Simulation summary

formula	space group	case	theory	result
Pb2HfTiO6	I4/m	-1.5% biaxial strain in the (001) plane	GGA-PBE	strain energy per atom 5.421 meV atom⁻¹; average in-plane normal stress (+ tensile, − compressive) -4.226 GPa
monoclinic Pb₄Zn₂SeTe₅	Pm	+0.5% axial strain in the [100] direction	PBE0@PBE	theoretical minimum direct energy gap 2.080 eV